First-principles data

Formula	Space group	Functional	Volume [Å³/atom]
AgGa₆Al₅	C2/m	r²SCAN	17